Simulation summary

Compound	Space group	System	Theory	Remark	Highest spin moment of any atom [μ_B]
VNbO4	C2/c	(110) surface, 8.8 Å film	r2SCAN+D3(BJ)-ATM	-	1.600
Cs<sub>2</sub>VF<sub>4</sub>	I4/mmm	(100) surface plane, film thickness 10.6 Å	HSE06	not the ground state	2.452
EuMoO<sub>4</sub> (europium(II) molybdate)	C2/c	-	GGA-PBEsol	-	6.540
Ca<sub>5</sub>VO<sub>6</sub>	C2/m	-	r²SCAN	not the ground state	2.408
Mg<sub>2</sub>VI<sub>6</sub>	P-1	-	BEEF-vdW	-	2.680
Ga<sub>2</sub>V<sub>2</sub>O<sub>7</sub>	C2/m	(010) surface plane, film thickness 4.3 Å	GGA-PBEsol	-	0.644
H2MnSeO5	C2/c	-	N12	not the ground state	4.458
K2RuCl4Br2 (1 0 1) surface	I4/mmm	slab thickness = 11.4 Å	HSE06	-	1.563
RbCoBiCl<sub>6</sub>	P312	(11-20) surface plane, film thickness 10.0 Å	HISS	-	2.750
BN	F-43m	Pt substituting for B, 1 in 27	mBJ	doubtful: differences from other cells or methods may come from unequal k-meshes, smearings or other settings	1.312
Fe2P2O7	-	(010) film, about 12 Å thick, with Co for the outermost Fe	r²SCAN	-	3.526
VP<sub>2</sub>S<sub>6</sub>	R3	-	HSE06+D3(BJ)	-	1.587